DFT results

## bare NiAl(110), surface Ni atom (bonded to 6 Al and 4 Ni, and to Ti of the adsorbate; 0.1 Å below the adsorbate-free surface's top heavy atom) beside reacted TiI4 (split into I3Ti (on Ni) and I (on Al and Ni)), coverage 1.08 per nm²
r2SCAN+rVV10 results
remark: other products may be lower
smallest bond length d(Ni–Al): 2.45 Å
largest bonded Ni–Al distance: 2.52 Å
shortest Ni–Ni bond length: 2.79 Å
maximum Ni–Ni bond length: 2.86 Å
substrate–adsorbate bond distance d(Ni–Ti): 2.26 Å